Simulation summary

BaPd₂Ge in No. 194, (112̄0)-oriented surface, 10.9 Å thick layer by BLYP → work function 2.42 eV
CrAl, (110)-oriented film, thickness ≈ 11 Å, In substituted for the outermost Al by r2SCAN (remark: doubtful) → work function 4.53 eV